DFT results

LC-ωPBE-D3(BJ)/SMD//B3LYP-D4 gives the aqueous cleavage of the Si-N bond of SiF3-NHSi(CH3)3 (a cluster model of SiCN) by H3PO4 (3 further explicit waters, etchant at 1 mol/L, associative path) (remark: this method missed its lab check) a free energy ΔG of the fourth reaction intermediate referenced to infinitely separated reactants (adduct, 25 °C) of -40.7 kJ mol⁻¹ and a G_rel of the product complex (25 °C, reference: infinitely separated reactants) of -64.6 kJ mol⁻¹.